Simulation summary

Calculations on a Sn_Te center in CdMg3Te4 in #215 (ordered alloy) with r²SCAN+rVV10 yield a Bader charge of the Sn atom in charge state +4 of 0.72 e, a Bader charge of the Sn atom in charge state +2 of 0.29 e, a Bader charge of the Sn atom in charge state 0 of -1.02 e, a Bader charge of the Sn atom in charge state -1 of -1.45 e and a Bader charge of the Sn atom in charge state -2 of -1.82 e.